DFT results

We ran r2SCAN+D4 on rhombohedral LuOCl [#166] and found that its low-frequency dielectric constant is 7. When hexagonal Y2Zn3P4 [#194] (temperature: 300) is calculated with Boltzmann equation in r2SCAN, the direction-averaged lattice contribution to the thermal conductivity at 300 K from Boltzmann transport theory at the r2SCAN level is 6.85 W/m·K, the lowest directional κ_L at 300 K (r2SCAN) is 2.52 W/m·K, the ratio of the largest to the smallest principal lattice thermal conductivity at 300 K calculated with r2SCAN is 3.6, the mean relative phonon linewidth at 300 K (r2SCAN) is 1.5 % and the wave-like tunneling fraction of the lattice thermal conductivity at 300 K from the Boltzmann transport equation with r2SCAN is 2 %. We ran DFT-HSE06 on monoclinic Y2O2(O2) [#12] and found that its computed bandgap is 5.7 eV. Experimentally, Zr2Al (phase not stated) has a density of 5.654 g/cm³ (X-ray density). We ran DFT-PBE on Zr2Al [I4/mmm] and found that its density is 5.57 g cm⁻³, its E_compound − E_competing phases is 92 meV atom⁻¹, its cohesive energy (E_coh) is 5.56 eV per atom and its total DOS at the Fermi energy is 0.86 per eV per atom.